First-principles data

orthorhombic CuPtSn8 (No. 21) | rSCAN (remark: doubtful: it includes the strain energy of another functional's geometry) | E_mix (ref. PtSn4 and CuSn4, both Ccce) 7.336 meV/atom